{"compound": "GeSi5C6", "space_group": "P3m1", "system": "uniaxially strained by -1.5% along [11-20]", "method": "LDA", "orientationally averaged effective hole mass (harmonic average) [m0]": 0.588, "strain energy [meV atom⁻¹]": 3.492, "stress along the uniaxial loading direction (positive for tension) [GPa]": -7.136}